Simulation summary

Compound & Space group & observed & Functional & K$_{0}$ [GPa] \\
\hline
Ga$_{2}$ScNiS$_{5}$ & No. 156 & - & r²SCAN+rVV10 & 47 \\
CrZnP2 & P63/mmc & - & r²SCAN & 95 \\
SnZr$_{2}$Se$_{5}$ & No. 156 & - & r²SCAN+rVV10 & 29 \\
MnO$_{2}$ & No. 60 & MnO2 (pyrolusite, P42/mnm): bulk modulus 260 GPa (isothermal) & r²SCAN+U & 229 \\